At the r²SCAN+rVV10 level, TaTiCo4Al10 (C2/m) (remark: doubtful: the cell and its end members may not have kept one structure) shows a formation energy referenced to the P2/m phases of TiCo2Al5 and TaCo2Al5 of -0.200 meV/atom.